InGaO₃ (0001) surface (space group R-3), 14.1 Å film / PBE+D3 / electron affinity: 4.47 eV
diamond cubic Si (001) surface (space group Fd-3m), 16.3 Å film, hydrogen-capped / HSE06@PBE / electron affinity: 3.67 eV
BaMgSi (space group P4/nmm) / PBEsol / density of states within about 0.2 eV of the Fermi level: 0.125 states/eV per atom
Al5PAs4 (space group R3m) / MS2 / hole mass (harmonic mean over directions): 0.309 m_e
ordered HfSn₀.₅Si₀.₅O₄ (space group P-1) / PBE (remark: doubtful: the cell and its end members may not have kept one structure) / energy of mixing from Sn3SiO8 and Hf3SiO8 in the R-3 structure: -4.685 meV/atom
Y₂PCl₃ (space group P4/mmm), S-for-P substitution, 1 in 4 / LDA (remark: doubtful: it includes the strain energy of another functional's geometry) / substitution energy: -2.37 eV
rock-salt CaO (110) surface, 13.3 Å film / PBE+D4 (remark: doubtful: it includes the strain energy of another functional's geometry) / surface energy: 1.69 J/m2 [expt.: CaO (Fm-3m): mean surface energy = 1.31 J/m² (298 K, surface enthalpy)]
BaHgO₂ (11-20) surface (space group R-3m), 4.2 Å film / HSE06@PBE / ionization potential: 5.85 eV